DFT results

tetragonal ordered Mg0.5Zn0.5Pd [P4/mmm] by DFT (PBEsol) → electronic DOS in a window of about ±0.4 eV centered on the Fermi energy 0.266 states/eV per atom
rhombohedral Al3B4N6As [R3m], Ge on the B site (GeB) (site 1 of 4), 25% Ge by hybrid DFT (HSE06) → electronic DOS in a window of about ±0.4 eV centered on the Fermi energy 0.125 states/eV per atom
monoclinic Ge3SiC [Cm], N on the C site (NC) (next to 3 Ge and 1 Si), 1 in 6 by hybrid DFT (HSE06) → electronic DOS in a window of about ±0.4 eV centered on the Fermi energy 0.085 states/eV per atom
Ti2IrRhCo2Al2 [P-4m2] by hybrid DFT (HSE06) → electronic DOS in a window of about ±0.4 eV centered on the Fermi energy 0.225 states/eV per atom, spin polarisation of the electronic states near the Fermi level 99.17 %, largest single-site spin moment (m_max) 1.601 μ_B
tetragonal ordered Sr0.75Ca0.25Ag [P4/mmm], Cd on the Ag site (CdAg), 1 in 16 by hybrid DFT (HSE06) → electronic DOS in a window of about ±0.4 eV centered on the Fermi energy 0.638 states/eV per atom
Fe8Pt7Sb [C2/m], far pair by DFT-LDA → electronic DOS in a window of about ±0.4 eV centered on the Fermi energy 0.821 states/eV per atom, spin polarisation of the electronic states near the Fermi level -50.48 %, total spin moment per cell 50.25 μ_B, largest single-site spin moment (m_max) 2.918 μ_B
trigonal Zr3Ti3GeSi2 [P31m], vanadium on the Ti site, 1 in 9 by optPBE-vdW → electronic DOS in a window of about ±0.4 eV centered on the Fermi energy 0.765 states/eV per atom
cubic HfCu4Zn [F-43m], Zr on the Hf site (ZrHf), 1 in 4 by hybrid DFT (HSE06) → electronic DOS in a window of about ±0.4 eV centered on the Fermi energy 0.218 states/eV per atom
orthorhombic Mg4La4BiSb3O2 [Amm2] by hybrid DFT (HSE06) → electronic DOS in a window of about ±0.4 eV centered on the Fermi energy 0.370 states/eV per atom, enthalpy of mixing ΔH_mix from the I4/mmm end members Mg2La2Sb2O and Mg2La2Bi2O 1.097 meV atom⁻¹
monoclinic Ir5Al6 [C2/m] by HISS → electronic DOS in a window of about ±0.4 eV centered on the Fermi energy 0.184 states/eV per atom
orthorhombic NbRh [Pmma], Cd on the Rh site (CdRh) (site 2 of 2), 16.7% Cd by DFT (PBEsol) → electronic DOS in a window of about ±0.4 eV centered on the Fermi energy 0.792 states/eV per atom
monoclinic Ag5Al7 [P2/m] by HSE03 → electronic DOS in a window of about ±0.4 eV centered on the Fermi energy 0.310 states/eV per atom
monoclinic SrCa2YSe4 [P2/m], neutral Y-on-Ca antisite defect (YCa) (site 1 of 2), 32-atom cell by DFT (PBEsol) → electronic DOS in a window of about ±0.4 eV centered on the Fermi energy 0.271 states/eV per atom
ZrIrIn5 [P4/mmm], Y substituting for Zr, 1 in 4 by r²SCAN-L → electronic DOS in a window of about ±0.4 eV centered on the Fermi energy 0.408 states/eV per atom
hexagonal Sc3Co2In4 [P-6] by SOGGA11 → electronic DOS in a window of about ±0.4 eV centered on the Fermi energy 0.627 states/eV per atom, spin polarisation of the electronic states near the Fermi level -10.98 %, largest single-site spin moment (m_max) 0.503 μ_B
hexagonal Ti3Co2Cu3 [P-62m], Pd on the Cu site (PdCu), 1 in 9 by TASK → electronic DOS in a window of about ±0.4 eV centered on the Fermi energy 0.557 states/eV per atom
trigonal Sc4Ga2CN [P-3m1], neutral H interstitial (H_i), 32-atom cell by DFT (PBEsol) → electronic DOS in a window of about ±0.4 eV centered on the Fermi energy 0.497 states/eV per atom
orthorhombic Y2Cr3FeCo2C2 [Fmmm] by DFT (r2SCAN) (remark: not the ground state) → electronic DOS in a window of about ±0.4 eV centered on the Fermi energy 0.595 states/eV per atom, spin polarisation of the electronic states near the Fermi level -35.72 %, largest single-site spin moment (m_max) 2.697 μ_B
rhombohedral Sc4PtZn2Ga [R-3m], Lu on the Sc site (LuSc) (8-fold site), 1 in 16 by DFT (PBEsol) → electronic DOS in a window of about ±0.4 eV centered on the Fermi energy 0.593 states/eV per atom
monoclinic HgSn3SbP [P21/m] by DFT (PBEsol) → electronic DOS in a window of about ±0.4 eV centered on the Fermi energy 0.403 states/eV per atom
Bi2O2Te [I4/mmm], Gd substituting for Bi, 1 in 10 by HSE12s → electronic DOS in a window of about ±0.4 eV centered on the Fermi energy 0.013 states/eV per atom, total spin moment per cell 7 μ_B, largest single-site spin moment (m_max) 6.972 μ_B
NbPdSi [Pnma], Pt substituting for Pd, 1 in 8 by optB88-vdW → electronic DOS in a window of about ±0.4 eV centered on the Fermi energy 0.568 states/eV per atom
Ti6CuTe2 [P-62m] by DFT (PBEsol) → electronic DOS in a window of about ±0.4 eV centered on the Fermi energy 0.884 states/eV per atom
Sr2CaAu [Pnma] by r²SCAN+D3(BJ) → electronic DOS in a window of about ±0.4 eV centered on the Fermi energy 0.881 states/eV per atom